| Crystal | Case | Functional | Remark | Result |
|---|---|---|---|---|
| fluorinated rutile SnO2(110), with 4.7 terminal F and 4.7 bridging F per nm², after adsorbing 1.6 HF per nm² | 1.29 nm² cell | HSE06//r2SCAN+rVV10 | sensitive to the slab's thickness | change in vacuum level on surface modification, aligned to the potential in the slab interior -0.01 eV |
| Ti(OiPr)4 adsorbed on bare bixbyite Y2O3(111) | adsorbed as the whole molecule, 0.52 per square nanometre | rev-vdW-DF2//r2SCAN+rVV10 | not checked against measurements | adsorption energy (negative if bound) -3.20 eV |
| amorphous HfO₂ surface with an OH density of 6.7 nm⁻² | reaction [C2H3O2]* + Ru(tmm)(CO)3 → [C2H3O2]Ru(tmm)(CO)2* + CO (Ru(tmm)(CO)3 = tricarbonyl(trimethylenemethane)ruthenium) at a full inhibitor layer of acetic acid (bound by AcOH + OH* → C2H3O2* + H2O; 6.7 per nm²), less one molecule per cell,, 1.19 nm² supercell, gas pressure 10 Pa | transition-state theory on optB88-vdW//r2SCAN+rVV10 | not checked against measurements; an unconfirmed saddle; one patch of a glass that a learned potential made; with estimated vibrations | log10(net TOF / s⁻¹) at 150 °C, without competing reactions -13.2; log10(net TOF / s⁻¹) at 250 °C, without competing reactions -10.8; log10(net TOF / s⁻¹) at 350 °C, without competing reactions -9.1 |
| gaseous RhCp(PH3) | name: (cyclopentadienyl)(phosphine)rhodium | B2GP-PLYP-D3(BJ)//ωB97X-D3(BJ) | not checked against measurements; a ground state's spin is unsure | vertical ionization potential 6.35 eV; IE_ad 5.99 eV; vertical EA 0.92 eV; AEA 1.19 eV |
| diamond(111), with one H on each top C atom | band of the torsion of CH3 bonded to Si (2 modes per cell) at the reacting site after the step C-H* + SiMe3(NMe2) → C-SiMe3* + HNMe2, 0.9 nm² cell | r2SCAN+rVV10 | not checked against measurements; the product may have lower forms; less sure, as it couples to atoms that were held | infrared band strength per cell for out-of-plane polarisation 0.0 km/mol |
| (110) surface of molybdenum with a 2×1 superstructure of oxygen in threefold hollows at half-monolayer coverage | O atom (bonded to H and C; donating an H bond to O) of intact adsorbed HCOOH, 0.89 nm⁻² coverage | RPBE ΔSCF on r2SCAN+rVV10 geometries | at best metastable, as a reacted form is lower | Fermi-referenced O 1s XPS binding energy calibrated to a single measured peak 533.19 eV |
| porous methylated silica glass (SiCOH) containing two CH3 groups per three Si (modeled by Si₂₇C₁₈O₄₅H₅₄) | reaction Si-O + HCl → Si-Cl + H-O of one molecule with one Si-O bond, transition structure for scission of a representative 1.61 Å bond in a 149° Si–O–Si bridge, target Si bound to 4 O, departing O to 2 Si | r2SCAN+rVV10 | the glass is a bond-switching model | QTAIM charge of the attacked Si center 3.19 e; atoms-in-molecules (AIM) net charge of the leaving oxygen -1.54 e; Bader charge on the Cl atom of the molecule -0.71 e; atoms-in-molecules (AIM) net charge of the transferred hydrogen 0.65 e |
| amorphous In-Ga-Zn oxide (In:Ga:Zn = 1:3:2) | Ga atom (bonded to 4 O; 2.43 Å from the defect) at interstitial H (charge -1; as H on metal; nearest metals Zn at 1.6 Å, In at 2.1 Å, Ga at 2.4 Å, Ga at 3.1 Å and Ga at 3.2 Å) | r²SCAN | not checked against measurements; a learned potential made the glass; usually not the lowest form at this charge; includes a lasting rearrangement of the glass; without the cell's charged background, about 0.2 eV higher per unit of positive charge; with the core hole its sign may differ | initial-state Ga 1s core-level binding energy shift relative to the Ga average in the defect-free film -0.11 eV; ΔE_B(Ga 1s, initial state) with respect to the same site in the defect-free cell -0.14 eV |